| Compound | Case | Theory | Remark | Result |
|---|---|---|---|---|
| AbA BcB-stacked MoS₂ bilayer at 0° twist | stacking written from the bottom layer up, anion sites capitalized, field-effect doping with two symmetric gates, 300 K electronic temperature, no relaxation upon doping | r²SCAN+rVV10 | not checked against measurements | fraction of the 2DHG in layer 1 from the bottom at sheet density ps = 3×10¹³ cm⁻² 0.47; fraction of the 2DHG in layer 2 from the bottom at sheet density ps = 3×10¹³ cm⁻² 0.53; fraction of the 2DHG in layer 1 from the bottom at sheet density ps = 1×10¹³ cm⁻² 0.47; fraction of the 2DHG in layer 2 from the bottom at sheet density ps = 1×10¹³ cm⁻² 0.53; fraction of the 2DHG in layer 1 from the bottom at sheet density ps = 0.3×10¹³ cm⁻² 0.47; fraction of the 2DHG in layer 2 from the bottom at sheet density ps = 0.3×10¹³ cm⁻² 0.53 |
| AbA BcB-stacked WSe₂ bilayer at 0° twist | stacking written from the bottom layer up, anion sites capitalized, field-effect doping with two symmetric gates, 300 K electronic temperature, no relaxation upon doping | rev-vdW-DF2 | not checked against measurements | fraction of the 2DHG in layer 1 from the bottom at sheet density ps = 3×10¹³ cm⁻² 0.45; fraction of the 2DHG in layer 2 from the bottom at sheet density ps = 3×10¹³ cm⁻² 0.55; fraction of the 2DHG in layer 1 from the bottom at sheet density ps = 1×10¹³ cm⁻² 0.44; fraction of the 2DHG in layer 2 from the bottom at sheet density ps = 1×10¹³ cm⁻² 0.56; fraction of the 2DHG in layer 1 from the bottom at sheet density ps = 0.3×10¹³ cm⁻² 0.44; fraction of the 2DHG in layer 2 from the bottom at sheet density ps = 0.3×10¹³ cm⁻² 0.56 |
| a parallel bilayer of InSe in AbbA BccB stacking | sites lettered from the bottom, anions in capitals, doped by two symmetric gates, carriers at 300 K, atoms held fixed | rev-vdW-DF2 | not checked against measurements | fraction of the 2DHG in layer 1 from the bottom at sheet density ps = 3×10¹³ cm⁻² 0.50; fraction of the 2DHG in layer 2 from the bottom at sheet density ps = 3×10¹³ cm⁻² 0.50; fraction of the 2DHG in layer 1 from the bottom at sheet density ps = 1×10¹³ cm⁻² 0.50; fraction of the 2DHG in layer 2 from the bottom at sheet density ps = 1×10¹³ cm⁻² 0.50; fraction of the 2DHG in layer 1 from the bottom at sheet density ps = 0.3×10¹³ cm⁻² 0.50; fraction of the 2DHG in layer 2 from the bottom at sheet density ps = 0.3×10¹³ cm⁻² 0.50 |
| an antiparallel bilayer of SnS2 in AbC AcB stacking | sites lettered from the bottom, anions in capitals, doped by two symmetric gates, carriers at 300 K, atoms held fixed | LDA | not checked against measurements | fraction of the 2DHG in layer 1 from the bottom at sheet density ps = 3×10¹³ cm⁻² 0.53; fraction of the 2DHG in layer 2 from the bottom at sheet density ps = 3×10¹³ cm⁻² 0.47; fraction of the 2DHG in layer 1 from the bottom at sheet density ps = 1×10¹³ cm⁻² 0.55; fraction of the 2DHG in layer 2 from the bottom at sheet density ps = 1×10¹³ cm⁻² 0.45; fraction of the 2DHG in layer 1 from the bottom at sheet density ps = 0.3×10¹³ cm⁻² 0.57; fraction of the 2DHG in layer 2 from the bottom at sheet density ps = 0.3×10¹³ cm⁻² 0.43 |
| a 4-layer stack of BN in Ab Bc Ca Ab stacking | sites lettered from the bottom, anions in capitals, doped by two symmetric gates, carriers at 300 K, atoms held fixed | rev-vdW-DF2 with spin-orbit coupling | not checked against measurements | fraction of the 2DHG in layer 1 from the bottom at sheet density ps = 3×10¹³ cm⁻² 0.59; fraction of the 2DHG in layer 2 from the bottom at sheet density ps = 3×10¹³ cm⁻² 0.13; fraction of the 2DHG in layer 3 from the bottom at sheet density ps = 3×10¹³ cm⁻² 0.08; fraction of the 2DHG in layer 4 from the bottom at sheet density ps = 3×10¹³ cm⁻² 0.20; fraction of the 2DHG in layer 1 from the bottom at sheet density ps = 1×10¹³ cm⁻² 0.80; fraction of the 2DHG in layer 2 from the bottom at sheet density ps = 1×10¹³ cm⁻² 0.15 |
| antiparallel bilayer SnSe₂ with AbC AcB stacking | stacking written from the bottom layer up, anion sites capitalized, field-effect doping with two symmetric gates, 300 K electronic temperature, no relaxation upon doping | rev-vdW-DF2 with spin-orbit coupling | not checked against measurements | fraction of the 2DHG in layer 1 from the bottom at sheet density ps = 3×10¹³ cm⁻² 0.56; fraction of the 2DHG in layer 2 from the bottom at sheet density ps = 3×10¹³ cm⁻² 0.44; fraction of the 2DHG in layer 1 from the bottom at sheet density ps = 1×10¹³ cm⁻² 0.59; fraction of the 2DHG in layer 2 from the bottom at sheet density ps = 1×10¹³ cm⁻² 0.41; fraction of the 2DHG in layer 1 from the bottom at sheet density ps = 0.3×10¹³ cm⁻² 0.61; fraction of the 2DHG in layer 2 from the bottom at sheet density ps = 0.3×10¹³ cm⁻² 0.39 |
| MoSe₂ (3 layers, stacked AbA BcB CaC) | stacking written from the bottom layer up, anion sites capitalized, field-effect doping with two symmetric gates, 300 K electronic temperature, no relaxation upon doping | rev-vdW-DF2 | not checked against measurements | fraction of the 2DHG in layer 1 from the bottom at sheet density ps = 3×10¹³ cm⁻² 0.17; fraction of the 2DHG in layer 2 from the bottom at sheet density ps = 3×10¹³ cm⁻² 0.53; fraction of the 2DHG in layer 3 from the bottom at sheet density ps = 3×10¹³ cm⁻² 0.30; fraction of the 2DHG in layer 1 from the bottom at sheet density ps = 1×10¹³ cm⁻² 0.15; fraction of the 2DHG in layer 2 from the bottom at sheet density ps = 1×10¹³ cm⁻² 0.57; fraction of the 2DHG in layer 3 from the bottom at sheet density ps = 1×10¹³ cm⁻² 0.29 |
| H-type MoS₂/WS₂ heterobilayer with AbA/CbC stacking (bottom/top) | stacking listed bottom to top, anions in uppercase, strained to a common in-plane lattice constant, symmetric dual-gate doping, electronic temperature 300 K, fixed atomic positions | rev-vdW-DF2 | not checked against measurements | fraction of the 2DHG in layer 1 from the bottom at sheet density ps = 3×10¹³ cm⁻² 0.44; fraction of the 2DHG in layer 2 from the bottom at sheet density ps = 3×10¹³ cm⁻² 0.56; fraction of the 2DHG in layer 1 from the bottom at sheet density ps = 1×10¹³ cm⁻² 0.43; fraction of the 2DHG in layer 2 from the bottom at sheet density ps = 1×10¹³ cm⁻² 0.57; fraction of the 2DHG in layer 1 from the bottom at sheet density ps = 0.3×10¹³ cm⁻² 0.42; fraction of the 2DHG in layer 2 from the bottom at sheet density ps = 0.3×10¹³ cm⁻² 0.58 |
| AbA BcB CaC AbA homostructure of 4 WS₂ monolayers | stacking written from the bottom layer up, anion sites capitalized, field-effect doping with two symmetric gates, 300 K electronic temperature, no relaxation upon doping | rev-vdW-DF2 | not checked against measurements | fraction of the 2DHG in layer 1 from the bottom at sheet density ps = 3×10¹³ cm⁻² 0.12; fraction of the 2DHG in layer 2 from the bottom at sheet density ps = 3×10¹³ cm⁻² 0.28; fraction of the 2DHG in layer 3 from the bottom at sheet density ps = 3×10¹³ cm⁻² 0.37; fraction of the 2DHG in layer 4 from the bottom at sheet density ps = 3×10¹³ cm⁻² 0.23; fraction of the 2DHG in layer 1 from the bottom at sheet density ps = 1×10¹³ cm⁻² 0.06; fraction of the 2DHG in layer 2 from the bottom at sheet density ps = 1×10¹³ cm⁻² 0.29 |
| AbBcA BaCcB configuration of double-layer In₂S₃ (α-In₂Se₃ structure type, outer cations tetrahedral, inner cations octahedral) | stacking written from the bottom layer up, anion sites capitalized, field-effect doping with two symmetric gates, 300 K electronic temperature, no relaxation upon doping | rev-vdW-DF2 | not checked against measurements | fraction of the 2DHG in layer 1 from the bottom at sheet density ps = 3×10¹³ cm⁻² 0.51; fraction of the 2DHG in layer 2 from the bottom at sheet density ps = 3×10¹³ cm⁻² 0.49; fraction of the 2DHG in layer 1 from the bottom at sheet density ps = 1×10¹³ cm⁻² 0.51; fraction of the 2DHG in layer 2 from the bottom at sheet density ps = 1×10¹³ cm⁻² 0.49; fraction of the 2DHG in layer 1 from the bottom at sheet density ps = 0.3×10¹³ cm⁻² 0.51; fraction of the 2DHG in layer 2 from the bottom at sheet density ps = 0.3×10¹³ cm⁻² 0.49 |
| AbA-CaC stacking configuration of an R-type MoSe₂-on-WSe₂ bilayer | stacking listed bottom to top, anions in uppercase, strained to a common in-plane lattice constant, symmetric dual-gate doping, electronic temperature 300 K, fixed atomic positions | rev-vdW-DF2 | not checked against measurements | fraction of the 2DHG in layer 1 from the bottom at sheet density ps = 3×10¹³ cm⁻² 0.64; fraction of the 2DHG in layer 2 from the bottom at sheet density ps = 3×10¹³ cm⁻² 0.36; fraction of the 2DHG in layer 1 from the bottom at sheet density ps = 1×10¹³ cm⁻² 0.65; fraction of the 2DHG in layer 2 from the bottom at sheet density ps = 1×10¹³ cm⁻² 0.35; fraction of the 2DHG in layer 1 from the bottom at sheet density ps = 0.3×10¹³ cm⁻² 0.66; fraction of the 2DHG in layer 2 from the bottom at sheet density ps = 0.3×10¹³ cm⁻² 0.34 |